Computed values

[scalar-relativistic MP2] isolated neutral As–Cd atom pair, lowest electronic state found, head-on collision, by centre-of-mass energy (remark: not checked against measurements): distance of closest approach (at 1 eV) = 2.180 Å, distance of closest approach (at 3 eV) = 1.932 Å, distance of closest approach (at 10 eV) = 1.648 Å, distance of closest approach (at 30 eV) = 1.393 Å, distance of closest approach (at 100 eV) = 1.123 Å, distance of closest approach (at 300 eV) = 0.893 Å
[r²SCAN with spin–orbit coupling + Boltzmann transport with a constant mean free path] tetragonal GaPd₅P (#123), r2SCAN structure (remark: not checked against measurements; the lattice has imaginary phonons at 295 K in one or more functionals): transverse orbital magnetoresistance Δρ/ρ (averaged over three axes, with field times mean free path at 100 T nm) = 0.81 %, transverse orbital magnetoresistance Δρ/ρ (averaged over three axes, with field times mean free path at 1000 T nm) = 36 %, longitudinal orbital magnetoresistance Δρ/ρ (averaged over three axes, with field times mean free path at 100 T nm) = 0.22 %, longitudinal orbital magnetoresistance Δρ/ρ (averaged over three axes, with field times mean free path at 1000 T nm) = 8.6 %
[r²SCAN with HSE06 band edges] c-elemental silicon, Pt at an interstitial site (Ptᵢ), in the growth that favours it most, with chemical potentials relative to the elements of -1.38 eV for Pt (remark: a lower state may be missing; the defect may not keep this charge in a larger cell; not checked against measurements): formation energy with Fermi level at valence band top (charge +2) = 2.66 eV, formation energy with Fermi level at valence band top (charge +1) = 2.56 eV, formation energy with Fermi level at valence band top (charge -1) = 4.05 eV
[r²SCAN+rVV10] anatase-type TiO₂ containing 1 interstitial H and 1 Ti-site Gd for every 8 formula units, lowest arrangement found, stress-free, space group P1 (remark: not checked against measurements): shortest lattice constant = 3.760 Å, middle lattice constant = 3.781 Å, longest lattice constant = 10.196 Å, volume per formula unit = 36.22 Å³, largest displacement from an ideal site = 0.84 Å
[HSE06] 4H-carborundum, La at an interstitial site (Laᵢ), in the lowest form on its migration path (remark: not checked against measurements): lowest principal value of the elastic dipole (positive if it expands the crystal) (charge +3, Fermi level at the valence band top) = 19.9 eV, middle principal value of the elastic dipole (positive if it expands the crystal) (charge +3, Fermi level at the valence band top) = 45.4 eV, highest principal value of the elastic dipole (positive if it expands the crystal) (charge +3, Fermi level at the valence band top) = 47.7 eV
[r²SCAN on r²SCAN+rVV10 geometries] H₁₂Si₁₀₈ model of a-Si:H with 10% H, one CO molecule (remark: not checked against measurements; a learned potential made the glass; for the intact gas, which may also react with the glass): solution energy at the lowest site (from the free gas, negative if bound, median over 5 cells) = 0.22 eV
[LC-ωPBE-D3(BJ)/SMD//B3LYP-D4 with no outer waters] the aqueous conversion of [BiF4(H2O)]⁻ (distorted square pyramidal, singlet) to [BiF4]⁻ (seesaw, singlet), balanced by liquid water (remark: not checked against measurements): standard Gibbs energy change at 25 °C = -9.2 kJ/mol
[transition-state theory on r²SCAN+rVV10] clean Cu(111), reaction [C4H9S]* + Ru(EtCp)2 → EtCp* + [C4H9S]Ru(EtCp) (Ru(EtCp)2 = bis(ethylcyclopentadienyl)ruthenium) at a full inhibitor layer of butanethiol (bound by BuSH → C4H9S* + ½ H2; 6.1 per nm²), less one molecule per cell,, 1.48 nm² cell, gas at 10 Pa (remark: not checked against measurements; a higher saddle may lie on the way; an inhibitor lifts off the surface, over an unknown barrier; an unconfirmed saddle; includes a rearrangement of the surface; the top may be a constrained point on the way into the layer; with estimated vibrations): log10 of the prefactor of the reaction from the adsorbed state in s⁻¹ (250 °C) = 13.9, log10 of the rate constant of the reaction from the adsorbed state in s⁻¹ (250 °C) = -13.0
[r²SCAN-D4//ωB97X-D3(BJ)] gaseous ZnMePh, name: methyl(phenyl)zinc (remark: not checked against measurements; the ion is at best metastable): adiabatic electron affinity = -0.20 eV, anion vertical detachment energy = 0.61 eV
[r²SCAN molecular dynamics] clean Pt(111), one impact of a neutral 6.8 eV Xe atom, incident at 45° from the normal, on a line that passes 0.89 Å from Pt at the top and 1.11 Å from Pt at the top, slab at 0 K (remark: one trajectory, not a mean): greatest depth of the Xe (below the host's highest atom, negative above it) = -1.93 Å, closest approach of the projectile to any Pt atom = 2.12 Å, greatest recoil energy of any of the slab's Pt atoms = 2.22 eV
[PBEsol (partly with r²SCAN force constants) + T-matrix and Boltzmann transport] diamond-cubic Ge (Fd-3m), W on Ge's site, neutral, 2 unpaired electrons, 1e20 defects/cm³ (remark: the same calculation in r2SCAN missed its lab check; leaves out scattering by the defect's spin or reorientation; from a small supercell, whose images affect the defect strongly; the host's gap nearly or wholly closes in this functional): lattice thermal conductivity at 300 K (with only the defect's mass change) = 35.3 W/(m K), lattice thermal conductivity at 300 K (with only the defect's force-constant change) = 33.1 W/(m K)
[PBEsol] anatase TiO2 with 2 Sc for Ti and 1 Mo for Ti in 8 formula units, lowest arrangement found, stress-free (remark: the same calculation in r2SCAN+rVV10 missed its lab check; these methods wrongly put other TiO2 phases below rutile): energy relative to the rutile phase = -33.5 meV per formula unit
[PBEsol ΔSCF on r²SCAN+rVV10 geometries] hydroxylated (-111) face of monoclinic-phase HfO₂ bearing 2.3 terminal and 2.3 bridging OH groups per square nanometer, surface Hf atom (bonded to 6 O, and to N of the adsorbate; 1.8 Å below the adsorbate-free surface's top heavy atom; one of 2 alike) beside reacted Hf(NMe2)4 (split into C6H18HfN3 (on Hf and O) and C2H7N (with H from the slab, with no bond to the surface)), coverage 0.76 per nm² (remark: its lab check passed, but had no case like this; its calibration, in a metal, may not carry over; other products may be lower; less sure for a transition metal in a compound): core-level Hf 4f7/2 binding energy (from the vacuum level of the adsorbate-free surface, calibrated to one measured line) = 20.92 eV
[HSE06] α-quartz silicon dioxide, Mg-C pair (Mg_Si–C_O), charge -1, spin 1/2, about C1 symmetry, nucleus: O with 2 Si at 1.61 to 1.63 Å, 2.88 Å from the atom with the most spin: isotropic ¹⁷O hyperfine coupling a = -4.03 MHz, axial ¹⁷O hyperfine coupling b (A∥ = a + 2b) = -1.98 MHz, quadrupole coupling eQVzz/h of ¹⁷O = -4.28 MHz, field-gradient asymmetry η = 0.54, net spin on the atom (in its Voronoi cell) = 0.011 electrons, net p spin on the atom (in its PAW sphere) = 0.007 electrons
[HSE06 on r²SCAN geometries] heavily doped Si (Fd-3m) with Sn substituting for 1.85% of the host atoms (9.2×10²⁰ cm⁻³), periodic array of neutral dopants, at the undoped r2SCAN lattice, no spin-orbit coupling (remark: this method missed its lab check): calculated change in the band gap on doping (between the host-like band edges) = -0.064 eV
[scalar-relativistic r²SCAN] an isolated pair of neutral V and Au atoms, lowest electronic state found, the interaction energy over the bare nuclei's repulsion (remark: not checked against measurements): screening function (0.3 Å apart) = 0.116, screening function (0.35 Å apart) = 0.0903, screening function (0.4 Å apart) = 0.0704, screening function (0.45 Å apart) = 0.0556, screening function (0.5 Å apart) = 0.0447, screening function (0.6 Å apart) = 0.0296
[r²SCAN+rVV10] unsupported 4-cation-layer slab model of the rutile (P42/mnm) TiO₂ (110) surface, 2×1 cell, with 2 × (O added as a peroxide) on each face per 38 Å² cell (remark: not checked against measurements; the k-mesh can miss a band edge): electron affinity (from the bulk band edge, mean of both faces) = 5.54 eV
[DLPNO-CCSD(T)/CBS//B3LYP-D4 plus ωB97M-V/SMD solvation] aqueous reaction between the F⁻ anion and SiF₃-CH(SiH₃)₂ (a cluster analogue of SiC or SiCO) that breaks the Si–C linkage, 3 further explicit waters, etchant at 1 mol/L, associative path (remark: this method missed its lab check): Gibbs energy barrier at 25 °C (largest rise from the reactants or any minimum reached first, even off the path) = 124.7 kJ/mol, log10 of the Eyring rate per bond in s⁻¹ (25 °C, 1 mol/L of etchant) = -9.1
[HSE06 (partly with r²SCAN force constants) + T-matrix and Boltzmann transport] C (Fd-3m), interstitial Ti, neutral, 1e20 defects/cm³ (remark: the same calculation in r2SCAN missed its lab check; from a small supercell, whose images affect the defect strongly): lattice thermal conductivity at 300 K (with only the defect's force-constant change, as if it had no mass) = 804 W/(m K)
[PBEsol + transition-state theory with r²SCAN vibrations] trigonal Al₃Pt₂ (#164), stoichiometric crystal (remark: the same calculation in r2SCAN missed its lab check on diffusion in compounds; a lower path may exist): Arrhenius activation energy at 300 °C of the net-transport (not tracer) diffusivity of whole formula units (in the basal plane) = 3.40 eV, log10 of the net-transport (not tracer) diffusivity of whole formula units in cm²/s at 100 °C (in the basal plane) = -46.2, log10 of the net-transport (not tracer) diffusivity of whole formula units in cm²/s at 300 °C (in the basal plane) = -30.1, log10 of the net-transport (not tracer) diffusivity of whole formula units in cm²/s at 400 °C (in the basal plane) = -25.7
[B3LYP-D4/C-PCM with no outer waters] monocation [Co(HSO₄)(H₂O)₅]⁺ in water solution, octahedral, quartet, ligand bound by 1 sulfuryl O, protonated at sulfuryl O; ligand, in any protonation state: sulfate: highest harmonic wavenumber = 3826 cm-1
[r²SCAN+rVV10 on rescaled r²SCAN geometries] tetragonal copper dialuminide (#140), B at an interstitial site (Bᵢ), under 1 bar each of B2H6 and H2, if no compound forms (remark: not checked against measurements; beyond the dilute limit, so only a formal value): log10 of the solubility in B atoms per host atom (400 °C) = -1.6, log10 of the solubility in B atoms per host atom (800 °C) = 1.1
[r²SCAN-D4/SMD//B3LYP-D4 with 12 explicit outer waters] deprotonation of [Co(OH)(H₂O)₅]²⁺ in water to give [Co(OH)₂(H₂O)₄]⁺ and H⁺ (remark: the same calculation in ωB97M-V/SMD missed its lab check; the method's mean absolute error on like measurements is 2.6 log units): pKa at 25 °C = 3.5
[transition-state theory with Eckart tunneling on ωB97M-V//ωB97X-D3(BJ)] metathesis reaction TiBr₄ + SiCl₄ → TiBr₃Cl + SiBrCl₃ in the gas phase (remark: not checked against measurements): log10 of the rate constant in cm³ molecule⁻¹ s⁻¹ (100 °C, high-pressure limit) = -32.9, log10 of the rate constant in cm³ molecule⁻¹ s⁻¹ (200 °C, high-pressure limit) = -29.0, log10 of the rate constant in cm³ molecule⁻¹ s⁻¹ (300 °C, high-pressure limit) = -26.4, log10 of the rate constant in cm³ molecule⁻¹ s⁻¹ (400 °C, high-pressure limit) = -24.6
[HSE06-D3(BJ)//r²SCAN+rVV10] amorphous Al₂O₃ surface with an OH density of 7.2 nm⁻², reaction PhPO3H2 → PC6H6O3* + H* (PhPO3H2 = phenylphosphonic acid), 1.11 nm² cell (remark: not checked against measurements; one patch of a glass that a learned potential made; the slab has a lower form): reaction energy (from the separated reactants to the adsorbed products) = -2.66 eV
[transition-state theory with Eckart tunneling on ωB97M-V//ωB97X-D3(BJ)] gas-phase reaction SiH(CH₃)₃ + N₂H₄ → SiH(CH₃)₂(NHNH₂) + CH₄ (remark: this method missed its lab check on rates): log10 of the rate constant in cm³ molecule⁻¹ s⁻¹ (100 °C, high-pressure limit) = -40.8, log10 of the rate constant in cm³ molecule⁻¹ s⁻¹ (200 °C, high-pressure limit) = -35.2, log10 of the rate constant in cm³ molecule⁻¹ s⁻¹ (300 °C, high-pressure limit) = -31.4, log10 of the rate constant in cm³ molecule⁻¹ s⁻¹ (400 °C, high-pressure limit) = -28.8
[optB88-vdW//rev-vdW-DF2] the reaction Ru(CH2CHCHCH2)* → Ru(CH2CHCCH2)* + H* on Ru(10-15) (remark: this method puts whole depositions too far uphill): reaction energy (each species adsorbed separately) = 0.20 eV
[r²SCAN+rVV10] AlN(0001) with 0.75 ML NH₂ + 0.25 ML NH₃ on the surface Al atoms, reaction Ru(chd)(CO)3 → Ru(chd)(CO)2* + CO (Ru(chd)(CO)3 = tricarbonyl(1,3-cyclohexadiene)ruthenium), 1.00 nm² cell (remark: this method missed its lab check on barriers; the polar slab has an unscreened field): activation barrier (from the adsorbed state) = 2.12 eV, transition-state energy (relative to the separated reactants) = 1.49 eV
[binary-encounter-Bethe (BEB) theory on Hartree-Fock orbitals with an ωB97M-V threshold] gaseous Ir(PF3)4, name: tetrakis(trifluorophosphine)iridium (remark: not checked against measurements; Hartree-Fock's electronic state may differ from DFT's): total electron-impact ionization cross section at 10 eV = 0.187 Å², total electron-impact ionization cross section at 12 eV = 0.579 Å², total electron-impact ionization cross section at 15 eV = 1.59 Å², total electron-impact ionization cross section at 20 eV = 3.70 Å², total electron-impact ionization cross section at 30 eV = 10.6 Å², total electron-impact ionization cross section at 50 eV = 18.7 Å²
[harmonic transition-state theory on r²SCAN+rVV10//rev-vdW-DF2] the reaction SiH3OC(CH3)(CHC(CH3)(O))* → acac* + SiH3* on Si-terminated MnP-type RhSi(011) (axes b < a < c), acac: acetylacetonate (remark: the same calculation in rev-vdW-DF2 missed its lab check on barriers; a lower, chelated state may have been missed; DFT didn't follow the whole path): log10 of the forward rate constant in s⁻¹ (200 °C) = 5.0, log10 of the forward rate constant in s⁻¹ (300 °C) = 6.5, log10 of the forward rate constant in s⁻¹ (400 °C) = 7.6
[PBEsol with spin–orbit coupling + Landauer transport] hcp Re twin boundary with twin plane (31-44) (remark: the same calculation in r2SCAN missed its lab check): specific resistance = 1.54 fΩ m², mean electron reflection probability = 60.0 %, Landauer conductance per area = 0.3898 ×10¹⁵ S/m²
[r²SCAN+rVV10] wurtzite GaN with Zn on 8.33% of the cation sites and Hf on 8.33% of the cation sites, stress-free, one quasi-random Ga40Zn4Hf4N48 cell, single domain (remark: this method missed its lab check): piezoelectric constant d33 = 5.0 pm/V, piezoelectric constant d31 = -2.2 pm/V, piezoelectric constant d15 = -3.4 pm/V, piezoelectric constant d33,f of a clamped film (along c) = 3.55 pm/V